Crystal  Symmetry  Case  Theory  κL [W/m·K]  Phonon thermal conductivity of the isotopically pure crystal [W/m·K]  Polycrystalline lattice thermal conductivity (100 nm grain size) [W/m·K]  Lattice thermal diffusivity αL [mm²/s]  ρc_v [MJ/(m³ K)]  Anharmonic phonon line width in % of frequency (heat-capacity-weighted average)
ZnYAsO  R-3m  evaluated at temperature T = 600 K  r2SCAN  2.6  2.7  2.0  1.1  2.32  6.1